Simulation summary

Compound; System; Functional; Remark; Result
GaAs (F-43m) with Cd on 3.12% of the Ga sites (6.9×10²⁰ cm⁻³); periodic array of neutral dopants, at the undoped r2SCAN lattice, no spin-orbit coupling; HSE06 on r2SCAN geometries; not checked against measurements; Fermi level below the valence band edge (undoped host with as many holes in jellium) 0.232 eV
hexagonal MoS2 (2H, P63/mmc) with 12.5% Ta occupancy of the Mo site (2.3×10²¹ Ta atoms/cm³); layered crystal in bulk form, neutral dopant superlattice, r2SCAN+rVV10 cell parameters of the undoped host, SOC excluded; r2SCAN on r2SCAN+rVV10 geometries; not checked against measurements; "Fermi level below the valence band edge (undoped host with as many holes in rigid bands) 0.709 eV; density of states at the Fermi level (undoped host with as many holes in rigid bands) 8.5e+21 per eV per cm³"
4H-SiC (P63mc) with Ga on 1.56% of the Si sites (7.6×10²⁰ cm⁻³); periodic array of neutral dopants, site beside 4 C (hexagonal), at the undoped r2SCAN lattice, site symmetry 3m, no spin-orbit coupling; r²SCAN; "not checked against measurements; another form is close in energy, and other methods may prefer it"; "Fermi level below the valence band edge (undoped host with as many holes in rigid bands) 0.135 eV; density of states at the Fermi level (undoped host with as many holes in rigid bands) 8.5e+21 per eV per cm³"
SiGe (F-43m) with Ga on 1.56% of the Ge sites (3.7×10²⁰ cm⁻³); ordered alloy, periodic array of neutral dopants, at the undoped r2SCAN lattice, no spin-orbit coupling; TASK on r2SCAN geometries; not checked against measurements; Fermi level below the valence band edge (undoped host with as many holes in jellium) 0.213 eV
Si3Ge (P-4m2) with Al on 3.12% of the Ge sites (3.8×10²⁰ cm⁻³); ordered alloy, periodic array of neutral dopants, at the undoped r2SCAN lattice, no spin-orbit coupling; TASK on r2SCAN geometries; not checked against measurements; "Fermi level below the valence band edge 0.202 eV; Fermi level below the conduction band edge 0.925 eV"
P63mc 4H-SiC with 0.781% substitution of Si by B (3.8×10²⁰ cm⁻³); periodic neutral impurity centers of 3m symmetry, hexagonal site with a first shell of 4 C, pristine r2SCAN lattice vectors, non-SOC calculation; TASK on r2SCAN geometries; "not checked against measurements; another form is close in energy, and other methods may prefer it"; "Fermi level below the valence band edge (undoped host with as many holes in rigid bands) 0.087 eV; density of states at the Fermi level (undoped host with as many holes in rigid bands) 6.5e+21 per eV per cm³"
heavily boron-doped germanium (Fd-3m, 3.12% of sites substituted, 1.4×10²¹ cm⁻³); periodically repeated neutral dopants, lattice constants fixed at the undoped r2SCAN values, no SOC, L-point conduction band edge; r²SCAN; not checked against measurements; "Fermi level below the valence band edge 0.483 eV; Fermi level below the conduction band edge 0.875 eV"
hexagonal GaN (P63mc) with Zn substituting for 2.78% of the Ga atoms (1.2×10²¹ cm⁻³); periodically doped with neutral impurities, r2SCAN cell parameters from before doping, excluding SOC; LAK on r2SCAN geometries; not checked against measurements; Fermi level below the valence band edge (undoped host with as many holes in jellium) 0.159 eV
3C-SiC:Al (F-43m, 1.56% of Si sites, [Al] = 7.6×10²⁰ cm⁻³); periodically doped with neutral impurities, r2SCAN cell parameters from before doping, excluding SOC; TASK on r2SCAN geometries; not checked against measurements; "Fermi level below the valence band edge (undoped host with as many holes in rigid bands) 0.100 eV; density of states at the Fermi level (undoped host with as many holes in rigid bands) 1e+22 per eV per cm³"
2H-MoS2 (P63/mmc) substitutionally doped with phosphorus to 3.7×10²⁰ cm⁻³ (1% of the sulfur sites); layered crystal in bulk form, neutral dopant superlattice, r2SCAN+rVV10 cell parameters of the undoped host, SOC excluded; TASK on r2SCAN+rVV10 geometries; not checked against measurements; "Fermi level below the valence band edge (undoped host with as many holes in rigid bands) 0.252 eV; density of states at the Fermi level (undoped host with as many holes in rigid bands) 2.2e+21 per eV per cm³"
hexagonal GaN (P63mc) with Mg substituting for 6.25% of the Ga atoms (2.7×10²¹ cm⁻³); periodically doped with neutral impurities, r2SCAN cell parameters from before doping, excluding SOC; HSE06 on r2SCAN geometries; not checked against measurements; "Fermi level below the valence band edge (undoped host with as many holes in rigid bands) 0.280 eV; density of states at the Fermi level (undoped host with as many holes in rigid bands) 1.5e+22 per eV per cm³"
Si3Ge:B (P-4m2, 4.17% of Si sites, [B] = 1.5×10²¹ cm⁻³); ordered alloy, periodic array of neutral dopants, site beside 4 Si, at the undoped r2SCAN lattice, site symmetry -42m, no spin-orbit coupling; TASK on r2SCAN geometries; "not checked against measurements; another form is close in energy, and other methods may prefer it"; Fermi level below the valence band edge (undoped host with as many holes in jellium) 0.478 eV